| formula | space group | theory | result |
|---|---|---|---|
| ε-VO(PO4) | Cc | r2SCAN | root-mean-square displacement of oxygen atoms along a at 298 K 0.097 Å; rms displacement u_rms of O along [010] at T = 298 K 0.092 Å; r.m.s. amplitude of thermal vibration of O along the c-axis at T = 298 K 0.097 Å |
| Ag5CuF8 | I-4 | r2SCAN | r.m.s. amplitude of thermal vibration of Ag along the c-axis at T = 298 K 0.179 Å; square root of the mean-square displacement (MSD) of Ag along an axis normal to c at 298 K 0.138 Å; r.m.s. amplitude of thermal vibration of Cu along the c-axis at T = 298 K 0.157 Å; square root of the mean-square displacement (MSD) of Cu along an axis normal to c at 298 K 0.113 Å; r.m.s. amplitude of thermal vibration of F along the c-axis at T = 298 K 0.205 Å; square root of the mean-square displacement (MSD) of F along an axis normal to c at 298 K 0.139 Å |